Calculated properties

Li on Al's site next to S on N's site in wurtzite AlN (P63mc) (charge 0, spin 1/2, about Cs symmetry, nucleus: N with 3 Al at 1.89 to 1.90 Å and 1 Li at 2.21 Å, with the most spin) was studied in PBEsol on HSE06 geometries, where its ¹⁴N isotropic hyperfine coupling constant equals 13.4 MHz, its nitrogen-14 anisotropic hyperfine parameter (A∥ − a)/2 equals 25.6 MHz, its ¹⁴N nuclear quadrupole coupling constant equals 3.77 MHz and its Voronoi spin population of the atom equals 0.546 electrons.

Within RPBE//rev-vdW-DF2, the reaction cyclo[CH(SiI)CHCHCHCH]* → (Cp)* + SiI* on Si-terminated C49-TiSi2(021) (axes a < c < b) is found to have a barrier height from the adsorbed reactant to the transition state of 0.63 eV.

Within r2SCAN, an O atom (bonded to 2 In and 1 Ga; 3.95 Å from the defect) at an O vacancy holding two H (charge +2; as one H on metal and a hydroxyl; the missing O was bonded to 2 In and 2 Ga; nearest metals Ga at 1.7 Å, In at 2.3 Å, In at 2.4 Å, Ga at 2.6 Å and In at 3.5 Å) in amorphous In-Ga-Zn-O (In:Ga:Zn = 3:2:1) (remark: not checked against measurements; a learned potential made the glass; without the cell's charged background, about 0.2 eV higher per unit of positive charge; with the core hole its sign may differ) is found to have an initial-state O 1s core-level binding energy shift relative to the O average in the defect-free film of -0.57 eV and an O 1s binding energy shift without final-state effects, relative to the same atom in the absence of the defect of 0.23 eV.

gaseous PdCpH (name: (cyclopentadienyl)hydridopalladium) was studied in binary-encounter-Bethe (BEB) theory on G0W0 levels//ωB97X-D3(BJ) (remark: not checked against measurements), where its maximum total EI cross section equals 19.6 Å² and its electron energy at the peak of the ionisation cross section equals 74 eV.